Simulation summary

Q: What does DFT (PBE) give for the (010) surface of Ta3CN2 in Amm2 (9.2 Å film)?
A: The E_surf is 3.06 J/m2.

Task: estimate the DFT (PBE) result for Al₂PAs in Cm.
Answer: length of lattice vector a 6.877 Å, b-axis length 11.92 Å, lattice constant c 6.876 Å, density 2.997 g/cm³, mean nearest-neighbor separation 2.409 Å and conventional-cell β 109.4 degrees

Q: What does mBJ give for Bi substituting for Sn in cubic SrSnO3 in Pm-3m (1 in 8)?
A: The M_tot per cell is 0.926 μB and the largest local spin magnetic moment μ_spin is 0.210 μB.

Q: What does vdW-DF-cx give for a neutral N monovacancy (VN) in cubic ZrN (in the nitrogen-rich limit, using a cell of 32 atoms) (remark: doubtful: it includes the strain energy of another functional's geometry)?
A: The ΔEf is 3.71 eV.

Experiment gives undoped Si3N4 (amorphous) a band gap of 5.0 eV (stoichiometric).
Task: estimate the GFN1-xTB (tight binding) result for a neutral interstitial O atom (Oᵢ) in β-Si₃N₄ in P6₃/m (28-atom supercell).
Answer: calculated largest Eg near the Fermi energy 4.649 eV and calculated ε(lowest unoccupied) − ε(highest occupied) 4.649 eV

Task: estimate the revTPSS result for ScHf3N in Cmcm (remark: doubtful: the average over energy may be far from the value at the Fermi level itself, and can even change the other way).
Answer: electronic DOS in a window of about ±0.4 eV centered on the Fermi energy 0.632 states/eV per atom

Task: estimate the DFT (PBEsol) result for the (100) surface of NbTaN₂ in Imm2 (4.4 Å thick film).
Answer: work function 4.04 eV

Q: What does MS2 give for a two-dimensional structure of HfSeTe?
A: The work function is 4.86 eV.

Task: estimate the PBEsol+D3 result for As-site Se (SeAs) (next to 1 Al and 3 Ga) in CuPt-ordered AlGaAs₂ in R3m (1 in every 14 substituted) (remark: doubtful: it includes the strain energy of another functional's geometry).
Answer: ΔE_sub 0.44 eV

Q: What does DFT (PBEsol) give for the (112̄0) surface of NiPtCo in P3m1 (6.5 Å thick film)?
A: The mean nearest-neighbor separation is 2.399 Å, the film thickness (nucleus to nucleus) is 5.311 Å and the closest atom–atom distance is 2.317 Å.

Task: estimate the DFT (PBEsol) result for GeSi₃ in C2.
Answer: electronic DOS in a window of about ±0.2 eV centered on the Fermi energy 0.107 states/eV per atom

Task: estimate the DFT (PBE) result for Ga-site Cd (CdGa) in zinc-blende BiGa (1 in every 16 substituted).
Answer: electronic DOS in a window of about ±0.4 eV centered on the Fermi energy 0.135 states/eV per atom

Task: estimate the DFT (LDA) result for Mo substituting for W in a sheet of WTe2 (1 in 12).
Answer: calculated largest Eg near the Fermi energy 1.193 eV and calculated ε(lowest unoccupied) − ε(highest occupied) 1.193 eV

Q: What does DFT (LDA) give for the (110) surface of zinc-blende SnC (H-capped slab of thickness 3.6 Å)?
A: The calculated direct band gap is 3.496 eV.

Q: What does r2SCAN+D3(BJ) give for a neutral Ta vacancy in TaWS2Se2 in P-6m2 (24-atom cell)?
A: The mean outward displacement of first-shell atoms from the defect site is 0.057 Å and the largest atomic shift in the host crystal is 0.083 Å.

Task: estimate the DFT (PBEsol) result for the (112̄0) surface of Si₂CGe in P3m1 (6.8 Å thick film).
Answer: conduction band minimum below the vacuum level 4.40 eV